Calculated properties

compound  symmetry  functional  result
Fe3Al2Ge  P63/mmc, #194  r²SCAN  logarithmic volume derivative of the magnetic moment 1.03; bulk modulus B 142 GPa
TiMnRhGa  I-4m2, #119  r²SCAN  bulk-to-shear modulus ratio 3.26; speed of longitudinal sound waves 5.21 km s⁻¹; transverse sound velocity 2.43 km s⁻¹; average elastic wave velocity v_m 2.74 km s⁻¹; Debye temperature θ_D 336 K; glass limit of κ_lat 0.95 W/(m·K)
La3RuIn  P-1, #2  r²SCAN  number of electrons in occupied 5s states per In atom 1.2; barycentre of the filled part of the In 5s band referenced to the Fermi energy -5.42 eV; number of electrons in occupied 5p states per In atom 2.2; barycentre of the filled part of the In 5p band referenced to the Fermi energy -1.34 eV
RbK3Zn4Br12  R32, #155  r2SCAN+rVV10  E_f -1.30 eV/atom